Simulation summary

Calculations on NaAg(CN)2 (space group C2/c, no. 15) with r²SCAN yield an electron effective mass along [010] of 0.48 m_0, an electron effective mass along the a axis of 0.48 m_0 and a conduction-band effective mass normal to the (001) plane of 2.6 m_0. Calculations on BaRhF5 (space group P212121, no. 19) with r²SCAN yield a c-axis electron effective mass of 3.2 m_0, an electron effective mass along the a axis of 6.3 m_0 and an electron effective mass along [010] of 12 m_0. Calculations on Ca3CePu2N6 (space group C2/m, no. 12) with r²SCAN yield an electron effective mass along [010] of 5.2 m_0, an electron eff. mass (13° off the (100) normal) of 9.1 m_0 and an effective mass mn* for electrons 13° away from the c axis of 22 m_0. Calculations on SrPbBr4 (space group P2/m) with r2SCAN+rVV10 yield an electron effective mass along [010] of 0.35 m_0, an effective mass mn* for electrons 4° away from the c axis of 1.5 m_0 and an electron eff. mass (4° off the (100) normal) of 12 m_0. With r2SCAN+rVV10, we obtain for Ba2CdS2I2 (space group I4/mmm, no. 139) an electron mass m* in the basal (ab) plane of 0.29 m_0 and a c-axis electron effective mass of 0.59 m_0. Calculations on K2Er2PaS6 (space group C2/m, no. 12) with r2SCAN+rVV10 yield an electron effective mass along an axis tilted 9 degrees from [10−1] of 1.2 m_0, an electron effective mass along [010] of 1.4 m_0 and an electron effective mass along an axis tilted 3 degrees from [101] of 1.5 m_0. With r2SCAN+rVV10, we obtain for Sr4BiPI2 (space group P2/m, no. 10) an electron effective mass along [010] of 0.39 m_0, an electron effective mass along [101] of 0.42 m_0 and an electron effective mass along [10−1] of 0.49 m_0. With r²SCAN, we obtain for Na2Pd(NO3)4 (space group P21/c, no. 14) an electron effective mass at 2° from the a axis of 41 m_0.